Calculated properties

decomposition of adsorbed RuF to Ru and F adatoms on Ru(0001) precovered with 23.6 × 10¹⁴ B atoms/cm², supercell area of 1.02 nm²
functional: harmonic transition-state theory on optB88-vdW//rev-vdW-DF2
remark: the same calculation in rev-vdW-DF2 missed its lab check on clean surfaces' barriers; the layer has a lower arrangement that the search missed; the search may have missed a lower arrangement of the layer; only an estimate, as no saddle converged
log10 of the forward rate coefficient in s⁻¹ at 200 °C: 12.9
log10 of the forward rate coefficient in s⁻¹ at 300 °C: 12.8
log10 of the forward rate coefficient in s⁻¹ at 400 °C: 12.8

O in place of one Si atom 4.2 Å below the Si-terminated MnP-type RhSi(011) surface, axes b < a < c, O relaxes off the site
functional: rev-vdW-DF2
remark: this method missed its lab check on pure metals
substitutional formation energy E_f (μ_O from gaseous H₂O minus H₂, μ_Si from bulk solid Si): 3.87 eV

antipolar orthorhombic (Pbca) HfO2 with Gd on 6.25% of the cation sites, Sc on 6.25% of the cation sites and compensating vacancies on 3.12% of the O sites, stress-free, one quasi-random Hf28Gd2Sc2O62 cell
functional: r2SCAN+rVV10
remark: not checked against measurements
shortest axis of the pseudocubic unit cell: 5.026 Å
intermediate pseudocubic lattice parameter: 5.098 Å
largest pseudocubic lattice parameter: 5.226 Å

amorphous SiO2 with 4.1 OH per nm², reaction O-H* + Hf(NMe2)4 → O-Hf(NMe2)3* + HNMe2 (Hf(NMe2)4 = tetrakis(dimethylamido)hafnium) at a full inhibitor layer of 1,2,4-triazole (bound by triazole + OH* → C2H2N3* + H2O; 3.4 per nm²), less one molecule per cell,, 1.45 nm² cell
functional: ωB97M-V//r2SCAN+rVV10
remark: not checked against measurements; from a constrained structure, not a true saddle; one patch of a glass that a learned potential made; the slab has a lower form
transition-state level, with the zero of energy at the separated reactants: -1.56 eV

a-InGaZnO₄ obtained at a quenching rate of 270 K ps⁻¹, O atom (bonded to 2 Ga and 1 Zn; 2.75 Å from the defect) at interstitial H (charge -1; as H on metal; nearest metals Zn at 1.6 Å, In at 1.8 Å, Ga at 2.5 Å, Zn at 3.0 Å and In at 3.2 Å)
functional: HSE06 on r2SCAN geometries
remark: such values missed their lab check; a learned potential made the glass; usually not the lowest form at this charge
¹⁷O quadrupole coupling C_Q (eQV_zz/h): 5.13 MHz

β-AlNi, point defect Rh_Ni
functional: PBEsol
remark: not checked against measurements
elastic dipole P, with Pij = P δij (positive for expansion of the host): 3.8 eV

zinc-blende SiGe, V_Si-B_Ge associate, an ordered alloy, charge -1, spin 1, about C3v symmetry, nucleus: Ge with 4 Si at 2.40 to 2.41 Å, 4.08 Å from the atom with the most spin, mean of 3 alike
functional: HSE06
remark: the ground state is unsure; the isotropic part lacks core polarization
⁷³Ge isotropic HF parameter a: -4.19 MHz
uniaxial part (A∥ − A_iso)/2 of the Ge-73 hyperfine tensor: -0.77 MHz

Ru vacancy in a stack of amorphous SiO2 between Ru(0001) electrodes with 1.1 more O per nm², at interface 1 in the electrode's terminating plane, bound to 1 O + 9 Ru, defect density 10.5×10¹³ per cm²
functional: HSE06
remark: one site in one model; run without spin; only its sign was checked against measurements
shift in electron barrier height (positive if the EWF increases): -0.05 eV

monoclinic (P21/c) Hf0.5Zr0.5O2 with Ga on 12.5% of the cation sites and Nb on 12.5% of the cation sites, stress-free, one quasi-random Hf12Zr12Ga4Nb4O64 cell
functional: r2SCAN+rVV10
average clamped static dielectric constant: 20.5
smallest principal component of the clamped static dielectric tensor: 16.9
intermediate principal value of the clamped static dielectric tensor: 21.2
highest principal static k value at fixed strain: 23.2

ZnO, Mg_Zn-Li_Zn associate, charge -1, atom: Li with 4 O at 1.97 to 1.98 Å, part of the defect
functional: PBEsol ΔSCF on r2SCAN geometries
remark: such values missed their lab check, which had only other elements
Li 1s BE shift referenced to the lithium-on-zinc defect with charge -1: 0.01 eV

wurtzite InN in P63mc, interstitial H, charge +1
functional: PBEsol
remark: from a small supercell, whose images affect the defect strongly; the host's gap nearly or wholly closes in this functional; rough, as an atom is too loosely held to be harmonic
H–N stretching force constant for the nearest N atom: 31.8 eV/Å²
H–In stretching force constant for the 3 nearest In neighbors: 2.7 eV/Å²
bond-stretching force constant between hydrogen and each of its 2nd to 3rd closest nitrogen atoms: -0.2 eV/Å²

hydrogenated amorphous silicon carbonitride (SiCN:H) with 39% H (modelled as Si36N22C28H54), one N2 molecule, at one cell's bottleneck, centred 1.78 Å from the nearest atom of the undisturbed glass, closest contact N to H 2.41 Å, at the transition state
functional: r2SCAN+rVV10
remark: the glass is a bond-switching model; the top is approximate, as no saddle converged
rigid-host harmonic ω_max of the guest: 2490 1/cm
2nd highest harmonic eigenfrequency of the guest with the glass immobilised: 170 1/cm
3rd highest harmonic vibrational wavenumber of the guest in the rigid glass: 150 1/cm
4th highest guest harmonic frequency in the frozen-host approximation: 90 1/cm
5th highest guest harmonic frequency in the frozen-host approximation: 80 1/cm